| crystal | space group | system | method | remark | result |
|---|---|---|---|---|---|
| H/Si(001)-(2×1) with rebonded SB-type steps | - | reaction Si2H6(g) + H* → SiH3* + SiH4(g) (exchange with a surface group; the molecule's Si atom gives one of its own H atoms to the leaving group, and takes the surface's) at a surface Si atom that is rebonded to a step, 4.73 nm² supercell | transition-state theory on ωB97M-V//r2SCAN+rVV10 | not checked against measurements | log10 of the rate of crossing the barrier in s⁻¹ (from the gas at 1 Torr, per free site, 400 °C) -8.2; log10 of the rate of crossing the barrier in s⁻¹ (from the gas at 1 Torr, per free site, 600 °C) -5.6; log10 of the rate of crossing the barrier in s⁻¹ (from the gas at 1 Torr, per free site, 800 °C) -4.0; log10 of the rate of crossing the barrier in s⁻¹ (from the gas at 1 Torr, per free site, 1000 °C) -2.8; log10 of the rate constant of crossing the barrier in s⁻¹ (from the adsorbed state, 400 °C) -1.3; log10 of the rate constant of crossing the barrier in s⁻¹ (from the adsorbed state, 600 °C) 1.9 |
| adsorbed tungsten cluster of 6 atoms on clean AlN(10-10) | - | unreacted adsorbed state | r2SCAN+rVV10 | this method missed its lab check; a larger cell may hold a lower, longer shape; the flat form isn't level | energy of the heaped or upright form less the flat-lying form 0.55 eV |
| Cl on O's site in a stack of amorphous SiO2 between Ru(0001) electrodes with 1.1 more O per nm² | - | 2.1 Å from the electrode's outer plane at interface 1, at a site bonded to 1 Ru + 1 Si, 10.5×10¹³ per cm² | HSE06 | one site in one model; the defect moves or rebonds away from this site; run without spin; not checked against measurements | formation energy at the electrode's Fermi level (against Cl2 molecules and O2 molecules) 1.07 eV |
| the gas-phase dissociation NiH(acac)⁺ → NiH + acac⁺ (rearranged) | - | acac: acetylacetonato | ωB97M-V//ωB97X-D3(BJ) | not checked against measurements | dissociation energy at 0 K 3.36 eV |
| two-atom system of uncharged Br and Sn in free space | - | lowest-energy state found, classical scattering from the repulsive branch, as a function of c.m. collision energy | scalar-relativistic PBE0 | not checked against measurements | momentum-transfer cross section (at 100 eV) 4.97 Å²; momentum-transfer cross section (at 300 eV) 3.12 Å²; momentum-transfer cross section (at 1000 eV) 1.75 Å²; momentum-transfer cross section (at 3000 eV) 0.912 Å² |
| gaseous Zr(OiPr)3 | - | name: triisopropoxozirconium | ωB97X-D3(BJ) | - | Zr-O distance (center to ligand) 1.933 Å; O-Zr-O angle 120 degrees |
| amorphous 1:3:2 indium-gallium-zinc oxide | - | O atom (neighbours Ga at 1.84 Å (which has 5 O), Ga at 1.85 Å (4 O), In at 2.21 Å (5 O)), defect-free cell from quench 2, reconstructed into a lower-energy geometry, 1 eV spectral smearing, energy scale anchored to the experimental peak of ZnO | r2SCAN with half a core hole | not checked against measurements; a learned potential made the glass | peak cross-section of the O K-edge absorption (1st of 4 peaks) 1.00 Mb; peak cross-section of the O K-edge absorption (2nd of 4 peaks) 1.01 Mb; peak cross-section of the O K-edge absorption (3rd of 4 peaks) 0.83 Mb; peak cross-section of the O K-edge absorption (4th of 4 peaks) 0.51 Mb |
| Ge | - | substitutional B dopant, q = -1, n_def = 1 × 10²⁰ cm⁻³, no scattering by free carriers | HSE06 (partly with r2SCAN force constants) + T-matrix and Boltzmann transport | the same calculation in r2SCAN missed its lab check on dopants that give free carriers; from a small supercell, whose images affect the defect strongly | mean phonon-defect scattering rate from the mass change alone (0.5 THz) 0.0074 ns⁻¹; mean phonon-defect scattering rate from the mass change alone (1 THz) 0.12 ns⁻¹; mean phonon-defect scattering rate from the mass change alone (1.5 THz) 0.66 ns⁻¹; mean phonon-defect scattering rate from the mass change alone (2 THz) 3.8 ns⁻¹; mean phonon-defect scattering rate from the mass change alone (3 THz) 27 ns⁻¹; mean phonon-defect scattering rate from the mass change alone (4 THz) 49 ns⁻¹ |
| GaMe3 adsorbed on amorphous InGaZnO4 with 6.9 OH per nm² | - | coverage 0.86 per nm², reacted: split into GaC2H6 (on O) and CH3 (on Ga), 1 Ga-C bond opened | ωB97M-V//r2SCAN+rVV10 | not checked against measurements; one small patch, and a learned potential made the glass; the surface is metastable, as it has a lower form; other products may be lower | reactive adsorption energy from the gas (negative if exothermic) -2.06 eV |
| amorphous In-Zn oxide (In:Zn = 1:1) | - | Zn atom (bonded to 4 O; 2.46 Å from the defect) at interstitial H (charge -1; as H on metal; nearest metals Zn at 1.7 Å, In at 1.8 Å, Zn at 2.5 Å, In at 2.8 Å and Zn at 3.3 Å) | LAK on r2SCAN geometries | such values missed their lab check; a learned potential made the glass; usually not the lowest form at this charge; the sign means little, as η is near 1 | quadrupole coupling C_Q of ⁶⁷Zn -18.8 MHz |
| H loss from CH3N* to give CH2N* and H* on the Si-terminated (10-11) facet of hexagonal-phase MoSi2 | - | - | rev-vdW-DF2 | - | C-H distance in the transition state (breaking bond) 1.53 Å; magnitude of the transition state's imaginary frequency (rigid slab) 836 cm-1; net Bader charge on the adsorbate in the transition state -1.26 e; zero-point correction to the forward barrier -0.17 eV |
| gas-phase dissociative ionization e⁻ + InCp → In + Cp⁺ + 2 e⁻ | - | - | CCSD(T)//ωB97X-D3(BJ) | not checked against measurements | thermochemical threshold energy at 0 K 11.63 eV |
| RhH_ads → Rh_ads + H_ads on the (111) surface of rhodium | - | - | RPBE//rev-vdW-DF2 | this method puts whole depositions too far uphill | reaction energy (each species adsorbed separately) 0.09 eV |
| O vacancy capturing one H in amorphous In-Ga-O (In:Ga = 1:2) | - | mean value over the sites | HSE06 | a learned potential made the glass; not checked against measurements; the RPA puts such levels lower in energy; some of its traps are shallow in r2SCAN, and may ionise in a larger cell | transition level below conduction band (+1/-1) -0.55 eV; transition level below conduction band (+1/-1, after any downhill hop at each charge) -0.65 eV |
| α-Al2O3 | R-3c, rhombohedral | Ge-vacancy pair (Ge(Al)–v(O)), charge -2, spin 1/2, about C1 symmetry, nucleus: O with 4 Al at 1.86 to 1.96 Å, 3.0 Å from the atom with the most spin | HSE06 | - | principal ¹⁷O hyperfine value (smallest in size) -21.2 MHz; principal ¹⁷O hyperfine value (middle in size) -21.3 MHz; principal ¹⁷O hyperfine value (largest in size) -28.2 MHz; core-polarization part of the isotropic ¹⁷O hyperfine coupling 1.35 MHz |
| Co at the Σ11 (113)[1-10] symmetric tilt grain boundary in fcc Cu | - | substituting for Cu, 1.18 solute atoms per nm² | PBEsol + Landauer transport | the same calculation in r2SCAN missed its lab check on pure metals' clean boundaries; the solute hardly binds there; the solute's site lies off the boundary plane; the functionals differ widely on the added resistance; what a magnetic solute adds depends strongly on the functional; may not be converged | specific resistance added to the clean boundary's 0.0992 fΩ m²; specific resistance 0.164 fΩ m²; mean electron reflection probability 15.7 %; Landauer conductance per area 0.9574 ×10¹⁵ S/m² |
| oxygen vacancy (V_O) in amorphous gallium zinc oxide with Ga:Zn = 1:2 | - | structure 7, 156 atoms per cell, E_F = E_C, μ = ½E(O2) | HSE06 | a learned potential made the glass; not checked against measurements; corrected for the glass's own relaxation | lowest formation energy plus long-range migration barrier (charge +2) 4.55 eV |
| amorphous indium zinc oxide with an atomic In:Zn ratio of 2:1 | - | O atom (bonded to 3 In and 1 Zn at 1.97 to 2.18 Å), quenched sample no. 1, free of defects | r²SCAN | such values missed their lab check; a learned potential made the glass | quadrupole coupling C_Q of ¹⁷O -1.39 MHz; field-gradient asymmetry η 0.25 |
| dissociative electron attachment to gas-phase MoCl2Br3 yielding MoCl2Br2⁻ + Br | - | - | PBE0-D3(BJ)//ωB97X-D3(BJ) | not checked against measurements | thermochemical threshold energy at 0 K -1.51 eV |
| gas-phase reaction Ge(vinyl)Cl3 → GeCl3 + vinyl | - | - | a collision-limit estimate on PBE0-D3(BJ) | not checked against measurements | log10 of an upper bound on the high-pressure rate constant in s⁻¹ (200 °C) -18.4; log10 of an upper bound on the high-pressure rate constant in s⁻¹ (300 °C) -11.9; log10 of an upper bound on the high-pressure rate constant in s⁻¹ (400 °C) -7.3 |
| gaseous HfCp(NH2)3⁻ | - | doublet, anion of: triamido(cyclopentadienyl)hafnium | ωB97X-D3(BJ) | the ion is at best metastable | smallest N-Hf-N angle 81 degrees; largest N-Hf-N angle 140 degrees |
| m-ZrO2 (010) slab in vacuum (P21/c, 6 cation layers) | - | 2 O replaced by NH on each surface per 27 Å² cell | r2SCAN+rVV10 | not checked against measurements | mean bond length in cation layer 1 (counted from the surface, mean of both faces) 2.125 Å; mean bond length in cation layer 2 (counted from the surface, mean of both faces) 2.163 Å; mean bond length in cation layer 3 (counted from the surface, mean of both faces) 2.140 Å |
| amorphous In-Ga-Zn oxide (In:Ga:Zn = 5:1:3) | - | O atom (bonded to 4 Zn; 3.06 Å from the defect) at an O vacancy (charge 0; the missing O was bonded to 2 In and 2 Zn; nearest metals Zn at 1.7 Å, Zn at 1.8 Å, In at 2.4 Å, In at 2.7 Å and Zn at 2.7 Å) | r²SCAN | not checked against measurements; a learned potential made the glass; with the core hole its sign may differ | initial-state O 1s binding-energy shift (relative to its element's mean in the defect-free film) 0.49 eV; initial-state O 1s binding-energy shift (relative to the same atom without the defect) -0.07 eV |
| rearranged configuration of a-Ta2O5 with surface OH after HF adsorption at 6.3 molecules/nm² | - | 1.27 nm² supercell | r2SCAN+rVV10 | a rebuilt layer, which a real surface needn't reach; from a provisional projection; one patch of a glass that a learned potential made | mean F-Ta ICOHP (added F bonded to 1 Ta) -5.86 eV; mean F-Ta bond order ICOBI (added F bonded to 1 Ta) 0.65 |
| an isolated pair of neutral Sc and Tc atoms | - | lowest electronic state found, classical scattering by the repulsive part of the potential, by centre-of-mass energy | scalar-relativistic PBE0 | not checked against measurements | momentum-transfer cross section (at 100 eV) 3.65 Å²; momentum-transfer cross section (at 300 eV) 2.37 Å²; momentum-transfer cross section (at 1000 eV) 1.32 Å²; momentum-transfer cross section (at 3000 eV) 0.660 Å² |
| the gas-phase dissociative electron attachment e⁻ + Fe(allyl)2 → Fe(allyl)⁻ + allyl | - | - | B2GP-PLYP-D3(BJ)//ωB97X-D3(BJ) | not checked against measurements; an electronic state is unsure | thermochemical threshold energy at 0 K 2.91 eV |
| [Cu(C2H4N4)(H2O)5]²⁺ in aqueous solution | - | octahedral, doublet, ligand bound by 1 ring N, protonated at ring N; ligand, in any protonation state: 3-amino-1,2,4-triazole | B3LYP-D4/C-PCM with no outer waters | - | bond length from Cu to the ligand's ring N 1.969 Å; shortest bond length from Cu to water 2.025 Å; longest bond length from Cu to water 2.377 Å |
| Al(CH3CH(CH2)CH3)F bound to the Al termination of Al3Ta(110) | - | - | rev-vdW-DF2 | - | net Bader charge on the adsorbate -0.34 e; work function change on adsorption (one adsorbate per 1.4 nm²) -0.13 eV; highest harmonic wavenumber of the adsorbate 3002 cm-1 |
| production of SiH3⁻ plus SiH3SiH by dissociative attachment of a free electron to vapor-phase SiH(SiH3)2 | - | - | r2SCAN-D4//ωB97X-D3(BJ) | not checked against measurements | thermochemical threshold energy at 0 K 1.49 eV |
| an isolated pair of neutral B and W atoms | - | lowest electronic state found, head-on collision, by centre-of-mass energy | scalar-relativistic Hartree-Fock | not checked against measurements | distance of closest approach (at 1000 eV) 0.4159 Å; distance of closest approach (at 3000 eV) 0.271 Å |
| wurtzite-type Al0.75Sc0.25N(0001) capacitor with Si-terminated CoSi2(111) electrodes at zero bias | - | 8 cation planes thick, ordered alloy with zigzag chains of the rarer cation, fluorite-type CoSi2 strained to fit the film, abrupt single-domain model, planes counted from the interface that the polarization points away from | r2SCAN+rVV10 | not checked against measurements; an electrode reconstructed | mean cation Bader charge in cation plane 1 2.26 e; mean cation Bader charge in cation plane 2 2.26 e; mean cation Bader charge in cation plane 3 2.27 e; mean cation Bader charge in cation plane 4 2.27 e; mean cation Bader charge in cation plane 5 2.26 e; mean cation Bader charge in cation plane 6 2.26 e |
| Al3Sc | Pm-3m | free-standing 1.88 nm thick (110) film, 13 atomic layers, both faces Al-terminated, 300 K, current along [1-10] | r²SCAN | not checked against measurements | ballistic conductance per width 10.0 G₀/nm; ballistic conductance per cross-sectional area 0.413 ×10¹⁵ S/m²; ratio to the bulk's ballistic conductance per area 0.722; ratio to the bulk's conductivity (at the same constant relaxation time) 0.443 |